First-principles data

According to GGA-PBEsol, Co substituting for Au in L10 AuCu (P4/mmm) (1 in 16) has a substitution energy E_sub of 0.98 eV.
At the r²SCAN level, Ti substituting for Hf in Hf2TaNbGe2 (Immm) (1 in 10) shows a substitution energy E_sub of 0.43 eV.
At the r²SCAN level, the (110) surface of Sr2SnO4 (Cmce) (7.8 Å film) shows an ionisation energy of 5.14 eV.
According to GGA-PBEsol, a (0001) thin film of Mg3YSc3 (~13 Å thick, indexed on the ordered crystal's axes) has a mean density of states in a window of roughly ±0.2 eV centred on EF of 1.718 states/eV per atom.
According to GGA-PBEsol, the matlockite-type GdOCl(100) surface (7.8 Å slab) has an EA of 3.03 eV.
According to r²SCAN, Au substituting for Cu in Y2Rh3Cu (No. 166) (1 of 4 replaced) has a lattice constant a of 5.403 angstrom, a length of lattice vector c of 12.44 angstrom, an average bond length at the dopant site (6 nearest neighbors) of 2.670 angstrom and a change in cell volume per atom of 1.586 %.
At the PET-OMAD-S (machine-learned potential) level, the (100) surface of Hf2Nb3C2N3 (C2/m) (4.6 Å film) shows a surface energy per unit area of 3.87 J/m².
At the GGA-PBEsol level, P substituting for O (next to 1 Nb and 2 V) in VNbO4 (No. 119) (1 of 20 replaced) shows an electron spin polarization in an energy window around EF of 48.18 %, a cell spin magnetic moment of 4.729 μ_B and a maximum atom-resolved spin moment of 1.272 μ_B.
At the r²SCAN level, a neutral Ag vacancy (next to 8 Ag and 4 Cu) in Ag4Cu (I4/mmm) (25-atom cell) shows a mean density of states in a window of roughly ±0.4 eV centred on EF of 0.263 states/eV per atom.
According to HSE, Rh substituting for Co in TaRuCoPt (No. 47) (1 of 8 replaced) has a mean density of states in a window of roughly ±0.4 eV centred on EF of 0.297 states/eV per atom.
According to GGA-PBEsol, LaZn3Al (No. 107) has a computed E_gap of 0.00 eV.
At the r2SCAN+SOC level, the BaPdIn(010) surface (No. 12) (4.7 Å slab) shows a WF of 3.03 eV.
At the r²SCAN level, Sr substituting for Ba in BaAu4Bi (F-43m) (12.5% Sr) shows a mean density of states in a window of roughly ±0.4 eV centred on EF of 0.289 states/eV per atom.
At the r²SCAN level, the Au5Cu(110) surface (No. 123) (6.1 Å slab) shows a mean nearest-neighbour (NN) spacing of 2.757 angstrom, a distance between the top and bottom atomic planes of the slab of 4.065 angstrom and a minimum interatomic distance of 2.611 angstrom.
At the DFT-LDA level, a neutral H interstitial in Na3Ca3AlSb4 (P63mc) (44-atom cell, from the pure elements) (remark: doubtful: it includes the strain energy of another functional's geometry) shows a formation energy of 0.77 eV.
At the DFT-LDA level, Ru substituting for Ir in Mn2IrCo2PtAl2 (P-4m2) (1 in 4) shows a mean density of states in a window of roughly ±0.4 eV centred on EF of 0.496 states/eV per atom, an electron spin polarization in an energy window around EF of 57.67 %, a cell spin magnetic moment of 34.94 μ_B and a maximum atom-resolved spin moment of 3.177 μ_B.